Simulation summary

crystal	space group	case	theory	result
N2S3Y4	C2/m, monoclinic	300 K	r²SCAN	median group velocity of heat-carrying phonons along the direction of lowest thermal conductivity 2.1 km s⁻¹; median lifetime of phonons carrying heat along the worst-conducting direction 18 ps
PPrS	Pnma, orthorhombic	600 K	r²SCAN	median group velocity of heat-carrying phonons along the direction of lowest thermal conductivity 1.9 km s⁻¹; median lifetime of phonons carrying heat along the worst-conducting direction 9.8 ps
HfS6Ti2	P-31m, trigonal	300 K	r2SCAN+rVV10	median group velocity of heat-carrying phonons along the direction of lowest thermal conductivity 2.0 km s⁻¹; median lifetime of phonons carrying heat along the worst-conducting direction 110 ps
AgCrCuF6	C2/c, monoclinic	300 K	r2SCAN+U	median group velocity of heat-carrying phonons along the direction of lowest thermal conductivity 0.99 km s⁻¹; median lifetime of phonons carrying heat along the worst-conducting direction 3.3 ps
KP2S6Sm	P21, monoclinic	600 K	r²SCAN	v_median of heat carriers along the axis of largest κ 1.9 km s⁻¹; median relaxation time of heat-carrying phonons along the highest-κ direction 5.8 ps
AgAl2CuS4	I-42m, tetragonal	300 K	r²SCAN	median group velocity of heat-carrying phonons along the direction of lowest thermal conductivity 1.9 km s⁻¹; median lifetime of phonons carrying heat along the worst-conducting direction 36 ps
Bi2CaO4	C2/m, monoclinic	300 K	r2SCAN+rVV10	v_median of heat carriers along the axis of largest κ 2.0 km s⁻¹; median relaxation time of heat-carrying phonons along the highest-κ direction 5.5 ps
Au2TeS	Cm	at 600 K	r2SCAN+rVV10	v_median of heat carriers along the axis of largest κ 1.3 km s⁻¹; median relaxation time of heat-carrying phonons along the highest-κ direction 8.6 ps
KMgSb	P4/nmm, tetragonal	300 K	r2SCAN+rVV10	median group velocity of heat-carrying phonons along the direction of lowest thermal conductivity 1.0 km s⁻¹; median lifetime of phonons carrying heat along the worst-conducting direction 15 ps
laitakarite (Bi4Se3)	R-3m, rhombohedral	300 K	r2SCAN+rVV10	v_median of heat carriers along the axis of largest κ 0.87 km s⁻¹; median relaxation time of heat-carrying phonons along the highest-κ direction 15 ps
CaCoN	P42/mmc, tetragonal	600 K	r²SCAN	v_median of heat carriers along the axis of largest κ 3.4 km s⁻¹; median relaxation time of heat-carrying phonons along the highest-κ direction 2.9 ps
NiP2O6	C2/c	at 300 K	r2SCAN+U	median group velocity of heat-carrying phonons along the direction of lowest thermal conductivity 2.4 km s⁻¹; median lifetime of phonons carrying heat along the worst-conducting direction 15 ps
vanadium tetraphosphide	C2/c, monoclinic	600 K	r²SCAN	v_median of heat carriers along the axis of largest κ 3.3 km s⁻¹; median relaxation time of heat-carrying phonons along the highest-κ direction 7.0 ps
BaSnTe2	P21/c	at 300 K	r2SCAN+rVV10	median group velocity of heat-carrying phonons along the direction of lowest thermal conductivity 0.74 km s⁻¹; median lifetime of phonons carrying heat along the worst-conducting direction 6.1 ps
ScSbSe3	R3m	at 600 K	r2SCAN+rVV10	v_median of heat carriers along the axis of largest κ 1.6 km s⁻¹; median relaxation time of heat-carrying phonons along the highest-κ direction 6.2 ps
CuO8W2Zn	P1, triclinic	300 K	r²SCAN	median group velocity of heat-carrying phonons along the direction of lowest thermal conductivity 1.5 km s⁻¹; median lifetime of phonons carrying heat along the worst-conducting direction 9.2 ps
Bi2BrO4Pr	P4/mmm, tetragonal	600 K	r²SCAN	median group velocity of heat-carrying phonons along the direction of lowest thermal conductivity 1.7 km s⁻¹; median lifetime of phonons carrying heat along the worst-conducting direction 22 ps
ZnWN2	P63/mmc	at 600 K	r²SCAN	v_median of heat carriers along the axis of largest κ 2.2 km s⁻¹; median relaxation time of heat-carrying phonons along the highest-κ direction 2.5 ps
orthorhombic tin selenide	Pnma, orthorhombic	300 K	r2SCAN+rVV10	median group velocity of heat-carrying phonons along the direction of lowest thermal conductivity 1.1 km s⁻¹; median lifetime of phonons carrying heat along the worst-conducting direction 14 ps
Co3MgNiO8	R-3m, rhombohedral	600 K	r2SCAN+U	v_median of heat carriers along the axis of largest κ 3.4 km s⁻¹; median relaxation time of heat-carrying phonons along the highest-κ direction 4.6 ps
PtTe	R-3m, rhombohedral	300 K	r2SCAN+rVV10	v_median of heat carriers along the axis of largest κ 1.3 km s⁻¹; median relaxation time of heat-carrying phonons along the highest-κ direction 43 ps
Hf2La2O5S2	I4/mmm, tetragonal	300 K	r²SCAN	v_median of heat carriers along the axis of largest κ 2.2 km s⁻¹; median relaxation time of heat-carrying phonons along the highest-κ direction 19 ps
BaRhSbO6	P312	at 300 K	r²SCAN	median group velocity of heat-carrying phonons along the direction of lowest thermal conductivity 1.7 km s⁻¹; median lifetime of phonons carrying heat along the worst-conducting direction 12 ps
B2F2O3Sn	P31m, trigonal	600 K	r2SCAN+rVV10	median group velocity of heat-carrying phonons along the direction of lowest thermal conductivity 2.8 km s⁻¹; median lifetime of phonons carrying heat along the worst-conducting direction 15 ps
HfSe3Tl2	P21/m, monoclinic	300 K	r2SCAN+rVV10	median group velocity of heat-carrying phonons along the direction of lowest thermal conductivity 0.98 km s⁻¹; median lifetime of phonons carrying heat along the worst-conducting direction 12 ps
Ge2PtS2Te2	C2/m, monoclinic	300 K	r2SCAN+rVV10	median group velocity of heat-carrying phonons along the direction of lowest thermal conductivity 1.1 km s⁻¹; median lifetime of phonons carrying heat along the worst-conducting direction 93 ps
BiSbTe3	R3m, rhombohedral	300 K	r2SCAN+rVV10	median group velocity of heat-carrying phonons along the direction of lowest thermal conductivity 0.86 km s⁻¹; median lifetime of phonons carrying heat along the worst-conducting direction 71 ps
MgO4Te	Cmmm, orthorhombic	600 K	r²SCAN	v_median of heat carriers along the axis of largest κ 3.7 km s⁻¹; median relaxation time of heat-carrying phonons along the highest-κ direction 3.8 ps
Cl7Dy2K	P21/c, monoclinic	300 K	r2SCAN+rVV10	median group velocity of heat-carrying phonons along the direction of lowest thermal conductivity 0.98 km s⁻¹; median lifetime of phonons carrying heat along the worst-conducting direction 5.6 ps
MgPTe3	C2/m, monoclinic	600 K	r2SCAN+rVV10	v_median of heat carriers along the axis of largest κ 1.6 km s⁻¹; median relaxation time of heat-carrying phonons along the highest-κ direction 7.6 ps
orthorhombic gallium(III) selenide	-	600 K	r2SCAN+rVV10	v_median of heat carriers along the axis of largest κ 1.6 km s⁻¹; median relaxation time of heat-carrying phonons along the highest-κ direction 8.0 ps
B5CuO10Tb	Ibam, orthorhombic	600 K	r²SCAN	v_median of heat carriers along the axis of largest κ 2.9 km s⁻¹; median relaxation time of heat-carrying phonons along the highest-κ direction 0.71 ps